Computed values

amorphous InGaZnO4 (cooled at 270 K/ps), Zn atom (bonded to 4 O; 3.47 Å from the defect) at an O vacancy holding one H (charge -1; as H on metal; the missing O was bonded to 2 In and 1 Zn; nearest metals In at 1.9 Å, In at 2.0 Å, In at 2.6 Å, Ga at 3.2 Å and Ga at 3.3 Å)
functional: LAK on r2SCAN geometries
remark: such values missed their lab check; a learned potential made the glass; metals trap two of the electrons, and in HSE06 such forms are almost never as stable as charge +1; includes a lasting rearrangement of the glass
C_Q (e²qQ/h) of ⁶⁷Zn: 25.6 MHz